First-principles data

When tetragonal InYF₆ [P4/mmm, tetragonal] is calculated with DFT (LDA) (remark: without LO-TO splitting), the ω_max(Γ) is 589 cm⁻¹.
We ran DFT-PBE on TiSi [Cmmm] (+2.25% biaxial strain in the (001) plane, other dimensions held) (remark: without LO-TO splitting) and found that its ω_max(Γ) is 329 cm⁻¹.